Ti2Nb(001) surface in I4/mmm, 17.5-Å-thick slab by PBEsol -> surface formation energy 1.7 J/m^2
TaNb7N8 in P-6m2 by optB88-vdW -> near-Fermi-level density of states (DOS, window half-width ≈ 0.4 eV) 0.204 states/eV per atom
Ge4SeTe3 in P2/c by PET-OMat-S (machine-learned potential) (remark: without LO-TO splitting) -> highest Γ-point phonon frequency 182 1/cm
Pd2PtCu2 in Pm by HISS (remark: doubtful: the k-mesh, or the interpolation on it, may be too coarse) -> near-Fermi-level density of states (DOS, window half-width ≈ 0.4 eV) 0.526 states/eV per atom
AlPSiS in P3m1 by rVV10 -> second-order elastic constant C13 13.03 GPa, second-order elastic constant C33 34.23 GPa, second-order elastic constant C44 7.60 GPa, Hill-averaged Poisson ratio 0.259
Au2Sn3 in R-3c, (10-10) surface, 8.4 Å film by HISS (remark: doubtful) -> near-Fermi-level density of states (DOS, window half-width ≈ 0.2 eV) 0.302 states/eV per atom
Rh3CoGa4 in P4/mmm, neutral vacancy on the Co sublattice, 32-atom supercell, referenced to the pure elements by MACE-MPA-0 (machine-learned potential) -> energy of formation 0.3 eV
LuPb2(101) surface in I4/mmm, 10.9-Å-thick slab by HSE06 (remark: doubtful: it includes the strain energy of another functional's geometry) -> surface formation energy 0.6 J/m^2